Calculated properties

cubic BAs in F-43m, Hf migration by the interstitial mechanism, path: the lowest for long-range travel, charge 0; HSE06 (remark: not checked against measurements); lowest principal value of the saddle's elastic dipole less the ground state's orientation average (positive if it expands the crystal): -1.4 eV; middle principal value of the saddle's elastic dipole less the ground state's orientation average (positive if it expands the crystal): 2.0 eV; highest principal value of the saddle's elastic dipole less the ground state's orientation average (positive if it expands the crystal): 18.9 eV
cubic BN, Br_i migration, path: the lowest for long-range travel, charge +1; PBEsol (remark: not checked against measurements); lowest principal value of the saddle's elastic dipole less the ground state's orientation average (positive if it expands the crystal): -20.4 eV; middle principal value of the saddle's elastic dipole less the ground state's orientation average (positive if it expands the crystal): -0.9 eV; highest principal value of the saddle's elastic dipole less the ground state's orientation average (positive if it expands the crystal): 25.1 eV
indium phosphide (InP), diffusion of In-site Be via In vacancies, path: the lowest for long-range travel, charge -4; r²SCAN (remark: the pair may not be bound; this method missed its lab check); lowest principal value of the saddle's elastic dipole less the ground state's orientation average (positive if it expands the crystal): -0.4 eV; middle principal value of the saddle's elastic dipole less the ground state's orientation average (positive if it expands the crystal): 3.2 eV; highest principal value of the saddle's elastic dipole less the ground state's orientation average (positive if it expands the crystal): 8.4 eV
rhombohedral LaAlO3 in R-3c, diffusion of O-site Cl via O vacancies, path: the lowest for long-range travel, charge +3; HSE06 (remark: rough, as the host's stress is far from linear; the pair may not be bound; a rival form or path lies close; an unconfirmed saddle; not checked against measurements); lowest principal value of the saddle's elastic dipole less the ground state's orientation average (positive if it expands the crystal): -9.4 eV; middle principal value of the saddle's elastic dipole less the ground state's orientation average (positive if it expands the crystal): 6.5 eV; highest principal value of the saddle's elastic dipole less the ground state's orientation average (positive if it expands the crystal): 11.5 eV
magnesium oxide (MgO), Al_i migration, path: the lowest for long-range travel, charge +1; HSE06 (remark: not checked against measurements); lowest principal value of the saddle's elastic dipole less the ground state's orientation average (positive if it expands the crystal): -7.2 eV; middle principal value of the saddle's elastic dipole less the ground state's orientation average (positive if it expands the crystal): 1.0 eV; highest principal value of the saddle's elastic dipole less the ground state's orientation average (positive if it expands the crystal): 16.4 eV
zincblende ZnS, In_i migration, path: the lowest for long-range travel, charge +1; HSE06 (remark: a rival form or path lies close; not checked against measurements); lowest principal value of the saddle's elastic dipole less the ground state's orientation average (positive if it expands the crystal): -3.4 eV; middle principal value of the saddle's elastic dipole less the ground state's orientation average (positive if it expands the crystal): -3.0 eV; highest principal value of the saddle's elastic dipole less the ground state's orientation average (positive if it expands the crystal): 13.7 eV
quartz-type GeO2, Pt_i migration, path: the lowest for long-range travel along one line, charge +2; PBEsol (remark: a rival form or path lies close; not checked against measurements); lowest principal value of the saddle's elastic dipole less the ground state's orientation average (positive if it expands the crystal): -1.1 eV; middle principal value of the saddle's elastic dipole less the ground state's orientation average (positive if it expands the crystal): 4.1 eV; highest principal value of the saddle's elastic dipole less the ground state's orientation average (positive if it expands the crystal): 4.4 eV
rutile SnO2 in P4_2/mnm, diffusion of Sn-site Nb via Sn vacancies, path: the lowest for long-range travel along one line, charge -3; PBEsol (remark: not checked against measurements); lowest principal value of the saddle's elastic dipole less the ground state's orientation average (positive if it expands the crystal): -10.5 eV; middle principal value of the saddle's elastic dipole less the ground state's orientation average (positive if it expands the crystal): -7.4 eV; highest principal value of the saddle's elastic dipole less the ground state's orientation average (positive if it expands the crystal): 15.7 eV